Calculated properties

a NaCl-type MgO–BeO superlattice with (001) orientation (2 and 1 cation planes in turn, stress-free, space group Cc) was studied in HSE06 on r2SCAN+rVV10 geometries (remark: not checked against measurements; the rock-salt cell is probably only metastable; functionals give different forms of the rock-salt cell; functionals give different space groups), where its calculated E_gap equals 6.39 eV.
Within HSE06 on r2SCAN+rVV10 geometries, the SnS-type SnTe monolayer (at +2% strain along the armchair axis with the other axis held, relaxed from a polar start) (remark: not checked against measurements) is found to have a calculated E_gap of 1.18 eV.
Within r2SCAN meta-GGA, monoclinic (P21/c) HfO2 with Mg on 3.12% of the cation sites and compensating vacancies on 1.56% of the O sites (clamped to the polar phase's (111) plane at +2% biaxial strain, in its own lowest orientation, one quasi-random Hf31MgO63 cell) (remark: not checked against measurements) is found to have a calculated E_gap (counting any defect levels) of 4.40 eV.
Within DFT-LDA, HfO₂, tetragonal, S.G. P42/nmc, 6.25% of cation sites occupied by Ce (clamped to the polar phase's (111) plane at +2% biaxial strain, in its own lowest orientation, one quasi-random Hf30Ce2O64 cell) (remark: not checked against measurements; the tetragonal cell is distorted, and is tetragonal only on average) is found to have a calculated E_gap (counting any defect levels) of 2.21 eV.
tetragonal (P42/nmc) ZrO₂ co-doped with 12.5 at.% La and 12.5 at.% Nb (cation basis) (stress-free, one quasi-random Zr24La4Nb4O64 cell) was studied in HSE06 hybrid DFT (remark: not checked against measurements; the tetragonal cell is distorted, and is tetragonal only on average), where its calculated E_gap (counting any defect levels) equals 4.92 eV.
Within HSE06 on r2SCAN+rVV10 geometries, Cd-substituted polar orthorhombic HfO₂ with Cd on 9.38% of cation sites and 4.69% of the O sites vacant to compensate it (stress-free, one quasi-random Hf29Cd3O61 cell, lowest unconstrained path found for polarization reversal in 32 formula units) (remark: the saddle is unconfirmed) is found to have a calculated E_gap (at the transition state) of 4.73 eV.
monoclinic HfO₂ (P21/c) (clamped to the polar phase's (101) plane at +3% biaxial strain, in its own lowest orientation) was studied in HSE06 on r2SCAN+rVV10 geometries (remark: not checked against measurements), where its calculated E_gap equals 6.10 eV.
wurtzite GaN with 4.17% Ca and 2.08% Nb on the cation sublattice (stress-free, one quasi-random Ga45Ca2NbN48 cell) was studied in HSE06 on r2SCAN+rVV10 geometries (remark: this method missed its lab check), where its calculated E_gap (counting any defect levels) equals 3.11 eV.
Within HSE06 on r2SCAN+rVV10 geometries, Ca-substituted polar orthorhombic Hf₀.₅Zr₀.₅O₂ with Ca on 3.12% of cation sites and 1.56% of the O sites vacant to compensate it (clamped to the polar phase's (111) plane at -1% biaxial strain, in its own lowest orientation, one quasi-random Zr16Hf15CaO63 cell) (remark: not checked against measurements) is found to have a calculated E_gap (counting any defect levels) of 5.14 eV.
Ca-doped monoclinic Hf₀.₅Zr₀.₅O₂ (P21/c) with Ca on 6.25% of cation sites and charge-compensating vacancies on 3.12% of O sites (clamped to the polar phase's (001) plane at +2% biaxial strain, in its own lowest orientation, one quasi-random Hf15Zr15Ca2O62 cell) was studied in r2SCAN+rVV10 (remark: not checked against measurements), where its calculated E_gap (counting any defect levels) equals 4.18 eV.
Within r2SCAN meta-GGA, h-BN-like AlN with 41.7% Lu substitution on the cation sublattice, layers constrained to be planar (stress-free, one quasi-random Al28Lu20N48 cell) (remark: the same calculation in HSE06 missed its lab check) is found to have a calculated E_gap (counting any defect levels) of 1.78 eV.
Within DFT (PBEsol), anatase TiO2 with 1 Ga for Ti and 1 interstitial Li in 16 formula units (lowest arrangement found, stress-free, space group C2) (remark: not checked against measurements) is found to have a calculated E_gap of 2.13 eV.
Within HSE06 hybrid DFT, Mg/Hf co-substituted wurtzite-type AlN with cation fractions x_Mg = 25% and x_Hf = 25% and the dopants fully segregated to every second cation plane normal to [0001] (stress-free, Al24Mg12Hf12N48 cell) (remark: this method missed its lab check) is found to have a calculated E_gap (counting any defect levels) of 2.46 eV.
Within DFT (PBEsol), cation-codoped polar orthorhombic ZrO₂ containing Y (6.25% of cation sites) and Ta (6.25% of cation sites) ((001) film at 0% biaxial strain, one quasi-random Zr28Y2Ta2O64 cell) (remark: not checked against measurements) is found to have a calculated E_gap (counting any defect levels) of 3.64 eV.
wurtzite AlN with 4.17% Gd on the cation sublattice (stress-free, one quasi-random Al46Gd2N48 cell, uniform polarization reversal through the layered hexagonal structure) was studied in HSE06 on r2SCAN+rVV10 geometries (remark: 4f levels left out), where its calculated E_gap (at the transition state) equals 4.33 eV.
La-doped monoclinic Hf₀.₅Zr₀.₅O₂ (P21/c) with La on 12.5% of cation sites and charge-compensating vacancies on 3.12% of O sites (clamped to the polar phase's (001) plane at +2% biaxial strain, in its own lowest orientation, one quasi-random Hf14Zr14La4O62 cell) was studied in DFT-LDA (remark: not checked against measurements), where its calculated E_gap (counting any defect levels) equals 3.57 eV.